Calculations on W at an interstitial site in 4H-silicon carbide (space group P63mc) (polytype 4H, defect charge +1, total spin 1/2, point group close to C3v) with DD-PBE0 on HSE06 geometries yield a net unpaired spin on all carbon atoms combined of 0.30 electrons, a net unpaired spin on all silicon atoms combined of 0.19 electrons and a net unpaired spin on all tungsten atoms combined of 0.51 electrons.